We ran r2SCAN meta-GGA on Ta$_2$Ti$_2$C$_3$ (No. 12) and found that its average volume per atom is 12.0 Å3/atom.

When CaPdZn (Imma) is calculated with HSE06 hybrid DFT, the average volume per atom is 19.5 Å3/atom.